Calculated properties

compound & symmetry & theory & modulus of elasticity in shear [GPa] & Young's modulus [GPa] \\
\hline
LaPt6Ga4 & P-6m2 & r²SCAN & 45 & 125 \\